With PBEsol on HSE06 geometries, we obtain for interstitial vanadium (V, which isn't a vacancy) in zinc-blende SiGe (F-43m) (an ordered alloy, charge +2, spin 3/2, about Td symmetry) a net spin on all the Ge atoms of 0.73 electrons, a net spin on all the Si atoms of 0.38 electrons and a net spin on all the V atoms of 1.89 electrons.
Calculations on an O atom (bonded to 3 In and 1 Ga; 3.17 Å from the defect) at an O vacancy (charge 0; the missing O was bonded to 2 In and 1 Ga; nearest metals Ga at 1.6 Å, In at 1.8 Å, In at 2.5 Å, In at 3.3 Å and In at 3.5 Å) in non-crystalline In–Ga–Zn oxide with [In]:[Ga]:[Zn] = 4:1:1 with HSE06 on r²SCAN geometries (remark: such values missed their lab check; a learned potential made the glass; the sign means little, as η is near 1) yield a quadrupole coupling C_Q of ¹⁷O of 2.18 MHz.
With r2SCAN meta-GGA, we obtain for platinum at the Σ5 (210)[001] symmetric tilt grain boundary in fcc rhodium (solute swapped for a Rh atom 1.9 Å from the plane of the boundary, one per 0.81 nm² of boundary area) (remark: this method missed its lab check) a segregation energy from a substitutional site in bulk Rh (negative if bound) of -0.13 eV.
With ωB97M-V//ωB97X-D3(BJ), we obtain for gaseous MgCpPh (name: (cyclopentadienyl)(phenyl)magnesium) a C 2p share of the orbital emptied by vertical ionization of 99 % and a root-mean-square radius of the orbital emptied by vertical ionization of 2.0 Å.
Calculations on an ordered monolayer of the thiol C4H10S (R-SH → RS* + H*, R = butyl, H* on a surface anion) on bare tetragonal SrTiO3(001), TiO2-ended (Γ = 3.3 molecules nm⁻², 1/cell) with optB88-vdW on rev-vdW-DF2 geometries (remark: not checked against measurements) yield a reaction energy per molecule (from the uncoated surface and the gas, negative if favourable) of -1.48 eV.
Calculations on adsorbed SiCl3F on Si–Ti-terminated C54-TiSi2(131) (lattice constants ordered a < b < c) with r²SCAN+rVV10//rev-vdW-DF2 (remark: the same calculation in rev-vdW-DF2 missed its lab check on binding energies) yield a harmonic free energy of adsorption at 10 Pa (200 °C) of 0.44 eV, a harmonic free energy of adsorption at 10 Pa (300 °C) of 0.68 eV and a harmonic free energy of adsorption at 10 Pa (400 °C) of 0.92 eV.
With r²SCAN ΔSCF on r²SCAN+rVV10 geometries, we obtain for a C atom (in C6H5CoO; bonded to H, 2 C and Co, and to Cu of the surface; one of 2 alike) of the adsorbed product of the step CoCp(CO)2 → Co(C5H5)(CO)* + CO* on clean Cu(110) (surface coverage 0.93 nm⁻²) (remark: not checked against measurements; the product may have lower forms) a core-level C 1s binding-energy shift (relative to C bonded to H, 2 C and Co in gaseous CoCp(CO)2, after adding the adsorbate-free surface's work function) of -1.78 eV, an initial-state part of the C 1s shift (relative to C bonded to H, 2 C and Co in gaseous CoCp(CO)2, after adding the adsorbate-free surface's work function) of 0.74 eV and a final-state (screening) part of the C 1s shift (relative to C bonded to H, 2 C and Co in gaseous CoCp(CO)2, after adding the adsorbate-free surface's work function) of -2.52 eV.
Calculations on one NH3 molecule in glassy SiO_x at x = 1.5 (Si44O66 structural model) (at one cell's bottleneck, in a ring of 8 Si and 7 O atoms, centred 1.72 Å from the nearest atom of the undisturbed glass, closest contact H to O 1.90 Å) with r²SCAN on r²SCAN+rVV10 geometries (remark: not checked against measurements; the glass is a bond-switching model; for the intact gas, which may also react with the glass) yield a barrier to permeation (highest point of the easiest path through the glass, relative to the free gas) of 0.92 eV and a barrier to diffusion (highest point of the easiest path through the glass, relative to the lowest site) of 1.38 eV.
Calculations on a shorted capacitor of polar (Pca21) ZrO2 (001) between Mo(110) electrodes (8 cation planes thick, bcc Mo strained to fit the film, abrupt single-domain model, polarization counted from cubic fluorite, with 1/2 O removed and 1/2 N added for each outermost cation at its top interface) with r²SCAN+rVV10 (remark: not checked against measurements) yield a difference between the polarities in the two interfaces' mean electron barrier (polarized up minus down) of -0.36 eV, an energy difference between the polarities (polarized up minus down) of -0.06 J/m² and a voltage on the top electrode that makes both polarities equally stable (to first order) of 0.06 V.
Calculations on the Al vacancy complexed with a substitutional Be impurity at the Al site in 2H-AlN (charge -1, spin 3/2, about Cs symmetry, nucleus: Al with 4 N at 1.85 to 1.90 Å, 3.79 Å from the atom with the most spin, mean of 2 alike) with HSE06 hybrid DFT (remark: a state with opposed spins is lower; the ground state is unsure; the isotropic part lacks core polarization) yield a principal ²⁷Al hyperfine value (smallest in size) of -6.45 MHz, a principal ²⁷Al hyperfine value (middle in size) of -7.77 MHz and a principal ²⁷Al hyperfine value (largest in size) of -7.82 MHz.
With HSE06 hybrid DFT, we obtain for a near-interface Al-O bond (regular, non-defective) in the Al2O3/GaN(0001) stack (1.1 Å into the amorphous Al2O3 from interface 2, the N face, (000-1), of GaN against Al2O3, total charge 0, reaction: among the atoms of Al-O + HF, a step that breaks Al-O and O-H and forms Al-O and O-H) (remark: one path at one site in one model; not checked against measurements) an energy of the initial state relative to the neutral site alone and HF in the gas of 0.06 eV and an energy of the final state relative to the neutral site alone and HF in the gas of 0.44 eV.
With r²SCAN+rVV10, we obtain for B1-phase ZnO with Li occupying 16.7% and Y occupying 16.7% of cation sites (fully relaxed Zn32Li8Y8O48 supercell, one special quasi-random structure) an effective coordination number of Zn of 5.7, a mean bond length of Zn of 2.135 Å, an effective coordination number of Y of 5.8, a mean bond length of Y of 2.233 Å, an effective coordination number of Li of 4.8 and a mean bond length of Li of 2.132 Å.